First-principles data

DFT-LDA gives a neutral Se-on-Ag antisite defect in AgZnGaSe3 [Cm, monoclinic] (relative to the pure elements, supercell of 36 atoms) (remark: doubtful: it includes the strain energy of another functional's geometry) a defect formation energy of 1.53 eV. r²SCAN+SOC predicts that a substitutional P impurity at the S site (site 3 of 3) in Ag3TeS3 [P2_1/m, monoclinic] (1 out of 12) has a density of states within about 0.4 eV of the Fermi level of 0.188 states/eV per atom. HSE06 hybrid DFT predicts that the W2Cr(101) surface [I4/mmm, tetragonal] (11.6 Å thick layer) has a work function of 3.68 eV. r²SCAN+SOC gives Hf3ZrC2N2 [R3m, rhombohedral] (remark: doubtful: it includes the strain energy of another functional's geometry) an energy of formation of -1.58 eV per atom.